Computed values

GaVO₄ (space group Cmcm, #63), temperature: 300, mass of: Ga, mass: 52.0; Boltzmann equation in r2SCAN+U, with Ga's mass set to 52; share of the lattice thermal conductivity that is tunnelling between modes at 300 K by the Boltzmann equation in r2SCAN+U, with one element's mass changed 2.76 %; share of the heat-carrying phonons' scattering that is by four-phonon collisions at 300 K by the Boltzmann equation in r2SCAN+U, with one element's mass changed 3.7 %; free path beyond which half of the heat is carried at 300 K by the Boltzmann equation in r2SCAN+U, with one element's mass changed 47.1 nm; lattice thermal conductivity along a at 300 K by the Boltzmann equation in r2SCAN+U, with one element's mass changed 16.71 W/(m K); lattice thermal conductivity along b at 300 K by the Boltzmann equation in r2SCAN+U, with one element's mass changed 12.66 W/(m K); lattice thermal conductivity along c at 300 K by the Boltzmann equation in r2SCAN+U, with one element's mass changed 11.56 W/(m K)